First-principles data

compound, symmetry, case, functional, remark, result
AsP₅, -, two-dimensional structure, HSE06, -, calculated largest spacing between adjacent energy levels near the Fermi level 1.663 eV; calculated energy gap between occupied and unoccupied states 1.663 eV
W2SSe3, Pmm2, "P substituting for Se (site 1 of 3), 1 in 12", HSE06+D3(BJ), doubtful: it includes the strain energy of another functional's geometry, ΔE_sub 1.51 eV
calcite-type indium borate, R-3c, -, LDA, doubtful: it includes the strain energy of another functional's geometry, ΔHf -2.30 eV/atom
CrBr₂ (chromium(II) bromide), P4₂/mnm, "(001) surface, 7.5 Å film", PBEsol, -, "maximum spin magnetic moment on a single atom 3.700 μ_B; magnetocrystalline anisotropy energy (MAE, easy axis positive) 0.010 meV/atom; magnetocrystalline anisotropy energy per unit film area (positive for an easy axis) 0.046 mJ/m²; mL (most magnetic element) 0.009 μ_B"
La₃RhAg₂In₃, P31m, "In_{Ag}⁰, 27-atom cell, from the pure elements", PBEsol, -, E_form -0.25 eV
Ni₅As, C2/m, -, r²SCAN+rVV10, -, volume per atom 10.9 Å³/atom
SrAlSi2, P-3m1, "neutral H interstitial, 32-atom cell, from the pure elements", r²SCAN+SOC, -, E_form 0.07 eV
USb₂O₆, C2/m, "V_{O}⁰ (next to 1 Sb), 36-atom cell, from the pure elements", MACE-MPA-0+D3(BJ) (machine-learned potential), -, E_form 3.53 eV